DFT-HSE06 run on In5Ga3Sb8 in I-4m2 finished: formation energy = -0.22 eV atom⁻¹
HSEsol+SOC run on W3Te in Pm-3n, in the Nb3Te lattice finished: computed bandgap = 0.00 eV
DFT-HSE06 run on MnSiO3 in Pmma, on the lattice of CuSiO3 finished: magnetic moment per atom = 1.00 μ_B/atom
HSE06+D3(BJ) run on ZrHf2S2Se4 in P3m1 finished: V/N = 22.9 Å³ per atom
LDA+SOC run on Cs2AuI in R-3m finished: computed lowest direct band-gap energy E_dir = 2.726 eV
DFT (LDA) run on ScInN2 in P3m1, -1.5% uniaxial strain along [1-100] finished: V/N = 14.5 Å³ per atom
DFT-HSE06 run on La2Y4SnSiC2 in I4/mmm (remark: doubtful: the cell and its end members may not have kept one structure) finished: mixing enthalpy with respect to Fm-3m Y6SnSiC2 and Fm-3m La6SnSiC2 = 35.27 meV atom⁻¹
DFT-HSE06 run on Ga4AlPAs4 in R3m, -2.25% biaxial strain in the (0001) plane, other dimensions held finished: ⟨d_NN⟩ = 2.394 angstrom, minimum first-shell distance around Ga = 2.376 angstrom, longest Ga–X distance (X = first-shell neighbor) = 2.439 angstrom